{"compound": "RuZrWN2", "space_group": "No. 160", "method": "SG4", "formation energy [eV/atom]": -0.56}